Crystal	Symmetry	System	Functional	Shortest Br-N interatomic distance [Å]	Shortest Br-Mo interatomic distance [Å]	Distance from Br to the nearest ideal Mo lattice site (vacant) [Å]	Shortest Br–V_N distance [Å]	Jump length λ of the bromine atom [Å]
MoN	Pnma	interstitial bromine diffusion, Br on a N site with the N atom pushed out at rest, highest saddle for 3D diffusion, Br coordinated by 6 N and 4 Mo, host N and Mo displaced from lattice sites	r2SCAN meta-GGA	2.29	2.31	0.84	1.5	1.40